Formula	Space group	System	Functional	Remark	Result
amorphous InGaZnO4 with 6.9 OH per nm²	-	surface Zn atom (bonded to 3 O, and to F of the adsorbate; 1.2 Å below the adsorbate-free surface's top heavy atom) beside reacted MoF6 (turned into F6MoO (with O from the slab, on In and Zn)), coverage 0.86 per nm²	r2SCAN ΔSCF on r2SCAN+rVV10 geometries	its lab check passed, but had no case like this; one small patch, and a learned potential made the glass; the surface is metastable, as it has a lower form; other products may be lower	Zn 2p3/2 relative binding energy (substrate line set to zero) 1.13 eV; initial-state contribution to the Zn 2p3/2 core-level shift relative to the substrate peak 0.77 eV; final-state component of the Zn 2p3/2 CLS (referenced to the substrate line) 0.36 eV
wurtzite AlN doped with 25% Sc on the cation sites, with the dopants aligned in continuous columns along the c axis	-	Al36Sc12N48 cell at its equilibrium lattice parameters	r2SCAN+rVV10	-	average effective coordination number of Al 4.0; average bond distance of Al to its bonded neighbors 1.900 angstrom; average effective coordination number of Sc 4.0; average bond distance of Sc to its bonded neighbors 2.075 angstrom; average effective coordination number of N 3.8; average bond distance of N to its bonded neighbors 1.929 angstrom
BaBi3	Pm-3m	crystal structure from r2SCAN	r2SCAN	without dispersion, so weakly bound layers or chains may lie too far apart; the lattice has imaginary phonons at 295 K in one or more functionals	G/A (ballistic) across (001) 0.555 ×10¹⁵ S/m²; G/A (ballistic) across (110) 0.548 ×10¹⁵ S/m²; G/A (ballistic) across (111) 0.561 ×10¹⁵ S/m²
reactant complex of the gas-phase ligand exchange Nb(N(CH3)2)5 + AlH3 → NbH(N(CH3)2)4 + AlH2(N(CH3)2)	-	singlet state	PBE0-D3(BJ)//ωB97X-D3(BJ)	not checked against measurements	H(298 K) − ΣH(free reactants, 298 K) -120.5 kJ mol⁻¹
the reaction Mo(PhEt)2* → Mo(cyclo[C(CHCH3)CHCHCHCHCH])(PhEt)* + H* on Mo(110) precovered with 1.1 PhEt per nm²	-	1.75 nm² cell, PhEt: ethylbenzene	r2SCAN+rVV10//rev-vdW-DF2	the same calculation in rev-vdW-DF2 missed its lab check on clean surfaces' barriers; any barrier to entering the layer is left out	energy of the activated complex relative to the reactant in the gas phase -1.82 eV
monoclinic β-Ga2O3 (C2/m) with 8.33% of the Ga atoms replaced by Ta (3.2×10²¹ cm⁻³)	-	charge-neutral periodic doping, site bonded to 6 oxygen atoms, cell fixed to the undoped r2SCAN lattice, no spin-orbit interaction	LAK on r2SCAN geometries	not checked against measurements; dopant states pin the Fermi level, so the carrier count is an estimate	magnetic moment per impurity atom 1.34 μB; magnetisation projected onto the Ta atom 0.95 μB; magnetic moment on the ligands of Ta 0.02 μB
amorphous In-Zn mixed oxide with a molar In-to-Zn ratio of 1:3	-	O atom (bonded to 2 In and 2 Zn; to 3 In and 2 Zn without the defect; 3.99 Å from the defect) at an O vacancy (charge +2; the missing O was bonded to 1 In and 3 Zn; nearest metals Zn at 2.1 Å, In at 2.2 Å, Zn at 2.3 Å, Zn at 2.4 Å and In at 3.4 Å)	HSE06 on r2SCAN geometries	such values missed their lab check; a learned potential made the glass; includes a lasting rearrangement of the glass	C_Q (e²qQ/h) of ¹⁷O -2.41 MHz
reaction Rh(acac)* + H* → Rh* + Hacac* on Si-terminated MnP-type RhSi(011) (axes b < a < c)	-	Hacac: acetylacetone (enol), acac: acetylacetonate	r2SCAN+rVV10//rev-vdW-DF2	this method puts whole depositions too far uphill	ΔE_rxn (species adsorbed separately) 1.44 eV
α-cristobalite SiO2(101) with 4.9 Q³ silanols/nm²	-	surface O atom (bonded to H and Si, and to Hf of the adsorbate; donating an H bond to O; 0.1 Å below the adsorbate-free surface's top heavy atom) beside intact adsorbed HfBr4, surface concentration Γ = 0.61 nm⁻²	r2SCAN ΔSCF on r2SCAN+rVV10 geometries	its lab check passed, but had no case like this	BE(O 1s) relative to E_vac of the surface prior to adsorption (single-line experimental calibration) 539.35 eV; O 1s relative binding energy (substrate line set to zero) 1.38 eV; initial-state contribution to the O 1s core-level shift relative to the substrate peak 1.51 eV; final-state component of the O 1s CLS (referenced to the substrate line) -0.13 eV
clean Cu(110)	-	full inhibitor layer of butanethiol (bound by BuSH → C4H9S* + ½ H2), 5.6 molecules per nm² in a 1.08 nm² surface cell	RPBE//r2SCAN+rVV10	r2SCAN+rVV10 missed its lab check on layers' densities and losses	total reaction energy of the layer divided by its number of molecules -0.25 eV; ΔE for re-adding the most weakly bound molecule to the layer 0.03 eV
LaPtSi2	Cmcm	structure optimized with r2SCAN, axes chosen so that b > a > c	r2SCAN	-	G/A (ballistic) across (001) 0.496 ×10¹⁵ S/m²; G/A (ballistic) across (100) 0.472 ×10¹⁵ S/m²; G/A (ballistic) across (010) 0.302 ×10¹⁵ S/m²; G/A (ballistic) across (110) 0.467 ×10¹⁵ S/m²; G/A (ballistic) across (101) 0.478 ×10¹⁵ S/m²; G/A (ballistic) across (011) 0.492 ×10¹⁵ S/m²
OH-containing amorphous SiO2 (OH/Si molar ratio 1/6, cell composition Si36O75H6)	-	reaction Si-O + HCl → Si-Cl + H-O of one molecule with one Si-O bond, one site chosen for a low-lying TS, d(Si–O) = 1.61 Å, ∠Si–O–Si = 140°, 4 O on the attacked Si, 2 Si on the leaving O	r2SCAN on r2SCAN+rVV10 geometries	barely checked against measurements; the glass is a bond-switching model; probably about 0.2 eV too low, to judge by coupled cluster on molecules; the highest of 2 saddles; a higher saddle may lie on the way	energy of the activated complex relative to the free gas and the bare glass 0.93 eV; energy barrier relative to the most stable pre-reaction complex at the bond 1.16 eV
Al(CH3)F adsorbed on Al-terminated Al3Ti(110)	-	-	rev-vdW-DF2	this method missed its lab check	formation energy w.r.t. Al(s) + CH4(g) + HF(g) + H2(g) -1.93 eV
gas-phase dissociative electron attachment e⁻ + Ta(NtBu)(NEtMe)2 → Ta(NEtMe)2 + NtBu⁻	-	-	B2GP-PLYP-D3(BJ)//ωB97X-D3(BJ)	not checked against measurements	thermochemical threshold at 0 K 5.90 eV
MoSi2	I4/mmm	iron incorporated on the silicon sublattice	RPBE	not checked against measurements	formation energy relative to the most stable Fe site in the extreme Mo-rich limit, where a native defect has zero formation energy 0.00 eV; formation energy relative to the most stable Fe site in the extreme Si-rich limit, where a native defect has zero formation energy 5.15 eV; ΔEf relative to the most stable Fe site (midpoint chemical potentials) 1.13 eV
reaction Ti(N(CH3)2)2(CH3)Cl* → Ti(N(CH3)2)2Cl* + CH3* on Al-terminated γ-TiAl(110)	-	-	r2SCAN+rVV10//rev-vdW-DF2	this method puts whole depositions too far uphill; the slab's lower magnetic state isn't used	ΔE_rxn (species adsorbed separately) 0.09 eV